Al2O3 in P3121, (0001) surface, 11.0 Å film; HSE06@PBE; electron affinity 3.06 eV [measured: Al2O3 (amorphous): electron affinity = 3 eV]
tetragonal HfO2(100) surface, 5.4-Å-thick slab; WC; electron affinity 2.02 eV [measured: HfO2 (phase not stated): electron affinity = 2.5 eV]
TiSSe in P63mc, no. 186, two-dimensional crystal, 2-layer slab; r2SCAN+rVV10 (remark: doubtful); electron affinity 5.79 eV
Sn5ZnO6 in Pm, sheet, 2 layers; HSE06@PBE (remark: doubtful); electron affinity 2.92 eV
wurtzite InN in P63mc, (10-10) surface, 12.2 Å film; r2SCAN+D3(BJ); electron affinity 4.89 eV [measured: InN (P63mc): electron affinity = 5.8 eV (approximate)]
herzenbergite (SnS), two-dimensional crystal, 1-layer; LDA; electron affinity 3.48 eV [measured: SnS (Pnma): electron affinity = 3.65 eV (single crystal, 300 K, XPS and IPES)]
SrZn2As2(11-20) surface in P-3m1, no. 164, 6.4-Å-thick slab; optB88-vdW; electron affinity 3.29 eV
ZnAl2P2I2, two-dimensional crystal; PBE+D3(BJ) (remark: doubtful); electron affinity 3.34 eV
InGaS3(11-20) surface in R3c, no. 161, 12.7-Å-thick slab; r2SCAN+D3(BJ) (remark: doubtful: the cells may differ in a second way, such as a distortion that only some of them made, so their differences needn't come from the stated change); electron affinity 5.04 eV
WMoS4 in C2/m, no. 12, two-dimensional crystal, 2-layer slab; optB86b-vdW; electron affinity 4.29 eV
KNaGeF6(110) surface in F-43m, no. 216, 11.7-Å-thick slab; revPBE+D3(BJ); electron affinity 2.94 eV
SiSn(0001) surface in P63/mmc, no. 194, H-terminated 6.9 Å slab; HSE06@PBE; electron affinity 3.65 eV
Mg2SnBr6 in C2/m, no. 12, two-dimensional crystal, 2-layer slab; PBEsol+D3; electron affinity 3.54 eV
SrCaTe2(110) surface in P4/mmm, no. 123, 16.2-Å-thick slab; PBEsol+D3(BJ); electron affinity 2.59 eV
ThSiO4(110) surface in I41/amd, no. 141, 10.1-Å-thick slab; LDA; electron affinity 3.19 eV
KMgSb(100) surface in P4/nmm, no. 129, 14.5-Å-thick slab; vdW-DF-cx; electron affinity 2.25 eV